| Compound | Case | Theory | Remark | EB(Br 3d5/2) (adsorbate-free surface E_vac = 0, calibrated to one experimental line) [eV] |
|---|---|---|---|---|
| amorphous Al₂O₃ surface at a coverage of 7.2 OH per nm² | Br atom (in Br3Si; bonded to Si; one of 3 alike) of reacted SiBr4 (split into Br3HOSi (with OH from the slab, with no bond to the surface) and Br (on Al)), coverage 0.90 per nm² | r²SCAN ΔSCF on r²SCAN+rVV10 geometries | its lab check passed, but had no case like this; one small patch, and a learned potential made the glass; the surface is metastable, as it has a lower form; other products may be lower | 75.25 |